compound & case & functional & remark & result \\
\hline
the reaction SiOC(CF3)(CHC(CF3)(O))* → hfac* + Si* on Ir(100) & hfac: hexafluoroacetylacetonate & harmonic transition-state theory on r2SCAN+rVV10//rev-vdW-DF2 & the same calculation in rev-vdW-DF2 missed its lab check on barriers & log10 of the forward rate constant in s⁻¹ (200 °C) 8.0; log10 of the forward rate constant in s⁻¹ (300 °C) 8.8; log10 of the forward rate constant in s⁻¹ (400 °C) 9.5; log10 of the backward rate constant in s⁻¹ (300 °C, per site at unit coverages) 3.3 \\
dissociation of adsorbed CHCHN into adsorbed HCN and CH on Ni/Si-terminated NiSi(010) (lattice parameters b < a < c) & - & harmonic transition-state theory on r2SCAN+rVV10//rev-vdW-DF2 & the same calculation in rev-vdW-DF2 missed its lab check on barriers; the barrier may be too low, as DFT didn't follow the whole path & log10 of the forward rate constant in s⁻¹ (200 °C) -0.4; log10 of the forward rate constant in s⁻¹ (300 °C) 2.0; log10 of the forward rate constant in s⁻¹ (400 °C) 3.7; log10 of the backward rate constant in s⁻¹ (300 °C, per site at unit coverages) 1.8 \\
elementary step CH$_3$CHCH$_2$* + * → CH$_3$CCH$_2$* + H* on Ni$_2$Al$_3$(10-11) with Al termination & - & harmonic transition-state theory on r2SCAN+rVV10//rev-vdW-DF2 & the same calculation in rev-vdW-DF2 missed its lab check on barriers & log10 of the forward rate constant in s⁻¹ (200 °C) 1.1; log10 of the forward rate constant in s⁻¹ (300 °C) 3.2; log10 of the forward rate constant in s⁻¹ (400 °C) 4.7; log10 of the backward rate constant in s⁻¹ (300 °C, per site at unit coverages) 5.0; log10 of the reaction probability per collision from the gas (300 °C) -0.3 \\
decomposition of adsorbed SiHCl$_3$ to adsorbed SiHCl$_2$ and adsorbed Cl on silicon-terminated NiSi$_2$(111) with 15.6 preadsorbed silicon atoms per square nanometer & simulation cell of 1.15 nm² in the surface plane & harmonic transition-state theory on RPBE//rev-vdW-DF2 & the saddle is mainly another motion than the bond's breaking; the reactant is unbound in this method, so this means little & log10 of the forward rate constant in s⁻¹ (200 °C) 3.3; log10 of the forward rate constant in s⁻¹ (300 °C) 4.9; log10 of the forward rate constant in s⁻¹ (400 °C) 6.0 \\
reaction SiH3CH3* → CH3* + SiH3* on Si-terminated Mo3Si(110) precovered with 7.4 CH3 per nm² & simulation cell of 1.35 nm² in the surface plane & harmonic transition-state theory on rev-vdW-DF2 & this method missed its lab check on clean surfaces' barriers; the layer rearranges into a higher form than its reference, and a lower one may exist; the layer has a lower arrangement that the search missed & log10 of the forward rate constant in s⁻¹ (200 °C) 3.4; log10 of the forward rate constant in s⁻¹ (300 °C) 5.0; log10 of the forward rate constant in s⁻¹ (400 °C) 6.2 \\
the reaction CFO* → CF* + O* on Rh(100) & - & harmonic transition-state theory on RPBE//rev-vdW-DF2 & - & log10 of the forward rate constant in s⁻¹ (200 °C) 1.6; log10 of the forward rate constant in s⁻¹ (300 °C) 3.6; log10 of the forward rate constant in s⁻¹ (400 °C) 5.0; log10 of the backward rate constant in s⁻¹ (300 °C, per site at unit coverages) 2.8 \\
the reaction CH2NH2* → CH2* + NH2* on Si/Ti-terminated Ti5Si3(0001) & - & harmonic transition-state theory on optB88-vdW//rev-vdW-DF2 & the same calculation in rev-vdW-DF2 missed its lab check on barriers; the program warned about an electronic state & log10 of the forward rate constant in s⁻¹ (200 °C) 7.3; log10 of the forward rate constant in s⁻¹ (300 °C) 8.4; log10 of the forward rate constant in s⁻¹ (400 °C) 9.2; log10 of the backward rate constant in s⁻¹ (300 °C, per site at unit coverages) -1.0 \\
surface reaction cyclo[C(CH$_2$CH$_3$)(SiH)CHCHCHCH](ads) → EtCp(ads) + SiH(ads) on CoSi$_2$(110) with mixed Co/Si termination & - & harmonic transition-state theory on r2SCAN+rVV10//rev-vdW-DF2 & the same calculation in rev-vdW-DF2 missed its lab check on barriers & log10 of the forward rate constant in s⁻¹ (200 °C) 8.5; log10 of the forward rate constant in s⁻¹ (300 °C) 9.4; log10 of the forward rate constant in s⁻¹ (400 °C) 10.1; log10 of the backward rate constant in s⁻¹ (300 °C, per site at unit coverages) 1.4 \\
SiH$_2$Cl$_2$(ads) → SiHCl$_2$(ads) + H(ads) on TaSi$_2$(10-12) (Si termination, Ta precoverage 17.7 nm⁻²) & simulation cell of 1.53 nm² in the surface plane & harmonic transition-state theory on optB88-vdW//rev-vdW-DF2 & the same calculation in rev-vdW-DF2 missed its lab check on clean surfaces' barriers; the surface itself rearranges; an adsorbed state may be short-lived; it may split as it lands; the layer has a lower arrangement that the search missed; the barrier may be far too high, as the path may not begin at the reactant's lowest pose; the saddle is mainly another motion than the bond's breaking; further bonds break past the saddle & log10 of the forward rate constant in s⁻¹ (200 °C) -14.6; log10 of the forward rate constant in s⁻¹ (300 °C) -9.6; log10 of the forward rate constant in s⁻¹ (400 °C) -6.1 \\
reaction Hf(N(CH3)2)2(NH2)(Cp)* → Hf(N(CH3)2)2(Cp)* + NH2* on Hf/N-terminated HfN(100) & - & harmonic transition-state theory on optB88-vdW//rev-vdW-DF2 & the same calculation in rev-vdW-DF2 missed its lab check on barriers & log10 of the forward rate constant in s⁻¹ (200 °C) 4.3; log10 of the forward rate constant in s⁻¹ (300 °C) 5.9; log10 of the forward rate constant in s⁻¹ (400 °C) 7.0; log10 of the backward rate constant in s⁻¹ (300 °C, per site at unit coverages) 6.9 \\
reaction Al(iPr-amd)Cl* → AlCl* + iPr-amd* on Al/Cu-terminated θ-CuAl2(101) & iPr-amd: N,N'-diisopropylacetamidinate & harmonic transition-state theory on optB88-vdW//rev-vdW-DF2 & the same calculation in rev-vdW-DF2 missed its lab check on barriers & log10 of the forward rate constant in s⁻¹ (200 °C) -1.8; log10 of the forward rate constant in s⁻¹ (300 °C) 0.7; log10 of the forward rate constant in s⁻¹ (400 °C) 2.5; log10 of the backward rate constant in s⁻¹ (300 °C, per site at unit coverages) 4.0 \\
bond-breaking step CH$_3$CH$_2$OH* → CH$_3$CH$_2$O* + hydrogen adatom on molybdenum (110) with a preadsorbed CH$_2$CHCH$_2$ density of 2.7 nm⁻² & simulation cell of 1.12 nm² in the surface plane & harmonic transition-state theory on r2SCAN+rVV10//rev-vdW-DF2 & the same calculation in rev-vdW-DF2 missed its lab check on clean surfaces' barriers & log10 of the forward rate constant in s⁻¹ (200 °C) 12.1; log10 of the forward rate constant in s⁻¹ (300 °C) 12.3; log10 of the forward rate constant in s⁻¹ (400 °C) 12.4; log10 of the backward rate constant in s⁻¹ (300 °C, per site at unit coverages) -3.2 \\
the reaction Mo(C6H6)2* → Mo(C6H6)* + C6H6* on Si-terminated tetragonal MoSi2(112) precovered with 4.8 H per nm² & 1.65 nm² cell & harmonic transition-state theory on RPBE//rev-vdW-DF2 & the path may rise further; only an estimate, as no saddle converged; may be too fast, as any rise to the separated fragments isn't counted & log10 of the forward rate constant in s⁻¹ (200 °C) -10.8; log10 of the forward rate constant in s⁻¹ (300 °C) -6.8; log10 of the forward rate constant in s⁻¹ (400 °C) -3.9; log10 of the reaction probability per collision from the gas (300 °C, if the layer doesn't block it) -23.3 \\
the reaction Ru(acac)2(CO)2* → Ru(acac)(CO)2* + acac* on Ru(0001) precovered with 5.0 H per nm² & 1.59 nm² cell, acac: acetylacetonate & harmonic transition-state theory on rev-vdW-DF2 & this method missed its lab check on clean surfaces' barriers; the search may have missed a lower arrangement of the layer; DFT didn't follow the whole path; may be too fast, as any rise to the separated fragments isn't counted & log10 of the forward rate constant in s⁻¹ (200 °C) 6.2; log10 of the forward rate constant in s⁻¹ (300 °C) 7.4; log10 of the forward rate constant in s⁻¹ (400 °C) 8.3; log10 of the reaction probability per collision from the gas (300 °C, if the layer doesn't block it) 0.0 \\
N(CH$_3$)$_2$ ligand loss from Al(N(CH$_3$)$_2$)Cl* to give AlCl* and N(CH$_3$)$_2$* on the Al-terminated (100) surface of NiAl & - & harmonic transition-state theory on optB88-vdW//rev-vdW-DF2 & the same calculation in rev-vdW-DF2 missed its lab check on barriers & log10 of the forward rate constant in s⁻¹ (200 °C) 5.3; log10 of the forward rate constant in s⁻¹ (300 °C) 6.7; log10 of the forward rate constant in s⁻¹ (400 °C) 7.8; log10 of the backward rate constant in s⁻¹ (300 °C, per site at unit coverages) 5.0 \\
reaction Al(C2H5)2(hfac)* → Al(C2H5)2* + hfac* on Al/Cu-terminated η2-CuAl(001) (axes b < c < a) & hfac: hexafluoroacetylacetonate & harmonic transition-state theory on optB88-vdW//rev-vdW-DF2 & the same calculation in rev-vdW-DF2 missed its lab check on barriers; a lower path, on which other bonds change too, may exist; only an estimate, as no saddle converged & log10 of the forward rate constant in s⁻¹ (200 °C) -4.3; log10 of the forward rate constant in s⁻¹ (300 °C) -1.1; log10 of the forward rate constant in s⁻¹ (400 °C) 1.2; log10 of the backward rate constant in s⁻¹ (300 °C, per site at unit coverages) 4.5; log10 of the reaction probability per collision from the gas (300 °C) 0.0 \\
the reaction Ti(C6H6)2* → Ti(C6H6)* + C6H6* on Si-terminated C54-TiSi2(111) precovered with 8.8 Si per nm² & 1.82 nm² cell & harmonic transition-state theory on RPBE//rev-vdW-DF2 & the search may have missed a lower arrangement of the layer; DFT didn't follow the whole path; may be too fast, as any rise to the separated fragments isn't counted & log10 of the forward rate constant in s⁻¹ (200 °C) 11.2; log10 of the forward rate constant in s⁻¹ (300 °C) 11.9; log10 of the forward rate constant in s⁻¹ (400 °C) 12.4; log10 of the reaction probability per collision from the gas (300 °C) -2.8 \\
fragmentation of Si(CH$_3$)$_2$(OC(CH$_3$)(CHC(CH$_3$)(O))) adsorbed on Pt(111) into the surface species Si(CH$_3$)$_2$ and 2,4-pentanedionate & acac: acetylacetonate & harmonic transition-state theory on r2SCAN+rVV10//rev-vdW-DF2 & the same calculation in rev-vdW-DF2 missed its lab check on barriers & log10 of the forward rate constant in s⁻¹ (200 °C) 5.8; log10 of the forward rate constant in s⁻¹ (300 °C) 7.4; log10 of the forward rate constant in s⁻¹ (400 °C) 8.5; log10 of the backward rate constant in s⁻¹ (300 °C, per site at unit coverages) 10.5 \\
dissociation of adsorbed AlCl into adsorbed Al and Cl on Al/Rh-terminated RhAl(110) precovered with 8.9 O per nm² & simulation cell of 1.01 nm² in the surface plane & harmonic transition-state theory on r2SCAN+rVV10//rev-vdW-DF2 & the same calculation in rev-vdW-DF2 missed its lab check on clean surfaces' barriers; the surface itself rearranges; the layer rearranges into a higher form than its reference, and a lower one may exist; the saddle has no imaginary mode on a rigid slab; may include a further rebuilding of the surface & log10 of the forward rate constant in s⁻¹ (200 °C) -2.6; log10 of the forward rate constant in s⁻¹ (300 °C) 0.1; log10 of the forward rate constant in s⁻¹ (400 °C) 1.9 \\
elementary step AlH(CH$_3$)$_2$* → Al(CH$_3$)$_2$* + H* on IrAl(110) (Al/Ir termination, CH$_3$ precoverage 7.8 nm⁻²) & simulation cell of 1.02 nm² in the surface plane & harmonic transition-state theory on r2SCAN+rVV10//rev-vdW-DF2 & the same calculation in rev-vdW-DF2 missed its lab check on clean surfaces' barriers; an adsorbed state may be short-lived; the surface itself rearranges; the layer rearranges into a higher form than its reference, and a lower one may exist & log10 of the forward rate constant in s⁻¹ (200 °C) 5.3; log10 of the forward rate constant in s⁻¹ (300 °C) 6.2; log10 of the forward rate constant in s⁻¹ (400 °C) 6.9; log10 of the backward rate constant in s⁻¹ (300 °C, per site at unit coverages) 0.3 \\
the reaction SiI2CH3* → SiICH3* + I* on Si-terminated HfSi(210) (axes b < c < a) & - & harmonic transition-state theory on optB88-vdW//rev-vdW-DF2 & the same calculation in rev-vdW-DF2 missed its lab check on barriers & log10 of the forward rate constant in s⁻¹ (200 °C) 12.3; log10 of the forward rate constant in s⁻¹ (300 °C) 12.4; log10 of the forward rate constant in s⁻¹ (400 °C) 12.4; log10 of the backward rate constant in s⁻¹ (300 °C, per site at unit coverages) 11.3 \\
reaction CoH(tmeda)Cl* → Co(tmeda)Cl* + H* on Co(0001) & tmeda: tetramethylethylenediamine & harmonic transition-state theory on rev-vdW-DF2 & this method missed its lab check on barriers; only an estimate, as no saddle converged & log10 of the forward rate constant in s⁻¹ (200 °C) 8.5; log10 of the forward rate constant in s⁻¹ (300 °C) 9.2; log10 of the forward rate constant in s⁻¹ (400 °C) 9.8 \\
elementary step CH$_2$CCHC(CH$_2$)O* → CH$_2$C(O)CHCCH* + H* at the Al/Ru-terminated (110) surface of RuAl & - & harmonic transition-state theory on rev-vdW-DF2 & this method missed its lab check on barriers & log10 of the forward rate constant in s⁻¹ (200 °C) 12.3; log10 of the forward rate constant in s⁻¹ (300 °C) 12.5; log10 of the forward rate constant in s⁻¹ (400 °C) 12.6; log10 of the backward rate constant in s⁻¹ (300 °C, per site at unit coverages) 7.9 \\